Calculated properties

Au2Cu (Cmcm) (+1% biaxial strain in the (001) plane) was studied in r²SCAN, where its largest Au–ligand distance in the first coordination shell equals 3.010 Å and its ε_⊥ (normal to the (001) plane) equals -1.378 %.

Within r²SCAN, BaSr5Au4Zn4As8 (No. 12) (at 1.5 GPa) is found to have a largest Au–ligand distance in the first coordination shell of 2.557 Å and a volume change of -2.506 %.